triclinic CoCuCl3Br (P1)
functional: DFT-PBEsol
electronic density of states near the Fermi level (within about 0.4 eV): 0.663 states/eV per atom
Voigt–Reuss–Hill shear modulus: 5.30 GPa
Young's modulus (Voigt–Reuss–Hill average): 12.65 GPa
largest single-site spin moment (m_max): 2.506 μ_B
polycrystalline Poisson's ratio ν (Hill average): 0.193
vL (polycrystal): 2.030 km/s

tetragonal gallium sesquisulfide (Ga2S3) (I41md), aluminum-for-gallium substitution, 1 in 16
functional: DFT-PBEsol
substitution energy E_sub: -0.90 eV

PdNi3Se6 (R3), neutral Ni vacancy (site 2 of 3), 30-atom cell, from the pure elements
functional: DFT-HSE06
remark: doubtful: it includes the strain energy of another functional's geometry
energy of formation: 1.60 eV

alpha-Sn (Fd-3m)
functional: DFT-r2SCAN
electronic density of states near the Fermi level (within about 0.4 eV): 0.050 states/eV per atom

tetragonal Mo4W2Nb (I4mm)
functional: PET-OMAD-S (machine-learned potential)
remark: without LO-TO splitting
highest phonon wavenumber at q = 0 (without LO–TO splitting): 256 cm⁻¹

rhombohedral titanium(IV) telluride (TiTe2) (R-3m), isolated sheet, 1 layer
functional: rVV10
electronic density of states near the Fermi level (within about 0.2 eV): 0.502 states/eV per atom

hexagonal Bi2Si3O9 (P63/m)
functional: SCAN+rVV10
remark: doubtful: it includes the strain energy of another functional's geometry
formation enthalpy: -2.47 eV/atom

B20 AlPd, tungsten-for-palladium substitution, 1 in 16
functional: HISS
electronic density of states near the Fermi level (within about 0.4 eV): 0.249 states/eV per atom